HSE06 predicts that a Cr atom occupying an In lattice site in c-In2O3 (charge +2, spin 1/2, on the In site with 6 O at a mean 2.19 Å, about C2 symmetry, nucleus: In with 6 O at 2.10 to 2.47 Å, 3.46 Å from the atom with the most spin, mean of 2 alike) has a NQCC of ¹¹⁵In of -107 MHz, a η_EFG of 0.69, a local spin population from Voronoi analysis of 0.002 electrons, a net s-electron spin within the atom's projector augmented-wave sphere of 0.002 electrons, a l = 1 component of the spin population in the atom's PAW sphere of 0.001 electrons and an integrated d spin density inside the atomic PAW sphere of -0.001 electrons.